{"compound": "otherwise H-passivated (110) surface of Si", "system": "band of the rock of SiH2 bonded to Cl and Ge (one mode per cell) at the reacting site after the step SiH2Cl2(g) → SiH2Cl* + Cl* (at two bonded surface atoms (bare Si and bare Ge)), cell area 1.3 nm²", "method": "PBEsol", "remark": "the product may have lower forms", "wave number (harmonic) [cm-1]": 443}
{"compound": "O vacancy near the SiO2/Si0.75Ge0.25(001) interface, with Si0.75Ge0.25 strained to Si", "system": "5.7 Å into the amorphous SiO2 from interface 1, total charge 0, reaction: Si-Si + HCl → Si-Cl + H-Si", "method": "r2SCAN+rVV10 + transition-state theory with a kT/h prefactor", "remark": "one path at one site in one model; an end point may not be fully relaxed; may include a change elsewhere in the stack; more than one step, with one saddle converged; not checked against measurements", "log10(k_rev/s⁻¹) with zero-point energy correction at 125 °C": -19.2, "log10(k_rev/s⁻¹) with zero-point energy correction at 400 °C": -5.8}
{"compound": "shorted PbZr0.5Ti0.5O3-based FeCAP (P4mm phase, (001) orientation) with Ir(001) electrodes", "system": "16 cation planes thick, ending in (Zr,Ti)O2 below and PbO above, ordered alloy, fcc Ir strained to fit the film, abrupt single-domain model, polarized away from the top interface", "method": "LDA on r2SCAN+rVV10 geometries", "remark": "not checked against measurements; a band edge is near the Fermi level in r2SCAN+rVV10, so carriers may spill into the film", "electric field across the film thickness (negative when opposing the polarisation) [MV/cm]": -3.7}
{"compound": "corundum (Al2O3)", "system": "Mg–Cl complex (Mg_Al–Cl_O), charge +1, spin 1/2, about C1 symmetry, nucleus: Al with 6 O at 1.86 to 1.96 Å, 1.96 Å from the atom with the most spin", "method": "DD-PBE0 on HSE06 geometries", "remark": "this charge is never the stable one; the isotropic part lacks core polarization", "isotropic component of the aluminum-27 hyperfine interaction [MHz]": -14.4, "axial part b of the aluminum-27 hyperfine interaction (A∥ = A_iso + 2b) [MHz]": 0.92}
{"compound": "zincblende GaAs", "system": "vacancy–C complex (V_Ga–C_As), M_tot = 0 μ_B at q = 0, M_tot = 1 μ_B at q = -1, metastable state at q = -1", "method": "r²SCAN", "remark": "the same atoms are lower as another defect; the pair isn't bound at some charges; one vibration describes it poorly; such barriers missed their lab check, and real ones can be far lower", "ΔEb for electron capture, q = 0 (classical, from potential energy curves along the configuration coordinate) [eV]": 0.07, "Eb (Marcus), electron capture, q = 0 [eV]": 0.05}
{"compound": "amorphous phase of In-Ga-Zn-O with 1:3:2 cation stoichiometry", "system": "O atom (bonded to 1 Ga and 3 Zn; 2.88 Å from the defect) at interstitial H (charge -1; as H on metal; nearest metals Zn at 1.6 Å, Ga at 1.9 Å, Ga at 2.7 Å, Zn at 2.7 Å and Zn at 3.6 Å)", "method": "r²SCAN", "remark": "such values missed their lab check; a learned potential made the glass; usually not the lowest form at this charge", "¹⁷O NMR quadrupolar coupling parameter C_Q [MHz]": 3.37, "asymmetry ηQ of the quadrupole coupling tensor": 0.77}
{"compound": "WSi2", "space_group": "I4/mmm, tetragonal", "system": "vanadium on the W site, rich limits from the elemental reference phases or the onset of spontaneous vacancy formation, neglecting secondary compound phases", "method": "RPBE on r2SCAN geometries", "remark": "not checked against measurements; may not be converged with the cell's size", "V impurity formation energy in the W-rich limit, referenced to bulk V [eV]": -0.47, "V impurity formation energy in the Si-rich limit, referenced to bulk V [eV]": -1.38}
{"compound": "B3-type GaN with cation-site occupancies of 2.08% Li and 4.17% Hf", "system": "0 GPa, Ga45Hf2LiN48 quasirandom supercell, single configuration", "method": "HSE06 on r2SCAN+rVV10 geometries", "remark": "not checked against measurements", "relative energy (wurtzite phase = 0) [meV per formula unit]": 30.2}
{"compound": "amorphous phase of In-Ga-Zn-O with 2:3:1 cation stoichiometry", "system": "H atom (neighbours In at 1.98 Å (which has 5 O), In at 2.13 Å (4 O), In at 2.40 Å (4 O); nearest O at 2.59 and 2.71 Å) at an O vacancy holding one H (charge +1; as H on metal; the missing O was bonded to 3 In; nearest metals In at 2.0 Å, In at 2.1 Å, In at 2.4 Å, Ga at 3.1 Å and Zn at 3.3 Å)", "method": "LAK on r2SCAN geometries", "remark": "such values missed their lab check, which had only other elements; a learned potential made the glass", "²H NMR quadrupolar coupling parameter C_Q [MHz]": -0.027, "asymmetry ηQ of the quadrupole coupling tensor": 0.37}
{"compound": "diffusion of the pair of substitutional Ta and a vacancy on Ti sites in bulk C54 TiSi2", "method": "r²SCAN", "remark": "not checked against measurements", "migration barrier Em [eV]": 5.08}
{"compound": "α-cristobalite SiO2(101) with 4.9 single silanols per nm²", "system": "etch step (*O)3SnF + HF(g) → (*O)2SnF2···*OH (HF adding across the Sn-O back bond; Sn in place of the reacting Si atom), 1.63 nm² cell", "method": "HSE06-D3(BJ)//r2SCAN+rVV10", "remark": "r2SCAN+rVV10 missed its lab check on barriers; the product has a lower form", "reverse activation energy [eV]": 0.51}
{"compound": "Ni(CH3NC(CH3)NCH2) adsorbed on Al-terminated NiAl(100)", "method": "RPBE//rev-vdW-DF2", "remark": "the same calculation in rev-vdW-DF2 missed its lab check", "ΔEf [Ni(s), CH4(g), NH3(g), H2(g) reference] [eV]": 3.87}
{"compound": "amorphous In-Zn oxide (In:Zn = 1:1)", "system": "In atom (bonded to 5 O; 2.46 Å from the defect) at an O vacancy with one H 4.6 Å away (charge -1; as H on metal; the missing O was bonded to 3 In and 1 Zn; the metals nearest to the vacant site are In at 1.7 Å, In at 2.3 Å, In at 2.5 Å, In at 2.5 Å and Zn at 3.5 Å)", "method": "r²SCAN", "remark": "such values missed their lab check, which had only other elements; a learned potential made the glass; it may ionize in a larger cell; metals trap two of the electrons, and in HSE06 such forms are almost never as stable as charge +1; the sign means little, as η is near 1", "C_Q (e²qQ/h) of ¹¹⁵In [MHz]": 156, "asymmetry ηQ of the quadrupole coupling tensor": 0.91}
{"compound": "4H-SiC", "space_group": "P63mc", "system": "W on C's site, 4H polytype, hexagonal (h) C site, charge +2, W relaxed off the site, like an interstitial beside a vacancy, no free-carrier scattering, 1e20 defects/cm³, averaged over directions", "method": "HSE06 (partly with r2SCAN force constants) + T-matrix and Boltzmann transport", "remark": "the same calculation in r2SCAN missed its lab check on dopants that give free carriers; the defect's scattering is probably a little low; from a small supercell, whose images affect the defect strongly", "lattice thermal conductivity at 300 K with defect scattering from force-constant changes only [W m-1 K-1]": 158}
{"compound": "reaction Al(Me-amd)I2* → AlI2* + Me-amd* on Al-terminated Ni2Al3(10-11)", "system": "Me-amd: N,N'-dimethylacetamidinate", "method": "harmonic transition-state theory on rev-vdW-DF2", "remark": "this method missed its lab check on barriers; only an estimate, as no saddle converged", "log10 of the reverse rate coefficient in s⁻¹ per surface site at 300 °C, for unit coverages of the reacting species": 1.4, "log10 of the fraction of gas-phase collisions with the surface that lead to reaction at 300 °C": 0.0}
{"compound": "rutile GeO2", "space_group": "P42/mnm, tetragonal", "system": "vacancy–Si complex (V_O–Si_Ge), charge +1, spin 1/2, about C2v symmetry, nucleus: Si with 5 O at 1.67 to 1.76 Å, part of the defect, 3.76 Å from the atom with the most spin", "method": "HSE06", "remark": "this charge is never the stable one", "local spin population from Voronoi analysis [electrons]": 0.030, "atomic p spin population ρp (PAW sphere) [electrons]": 0.001, "integrated d spin density inside the atomic PAW sphere [electrons]": 0.001}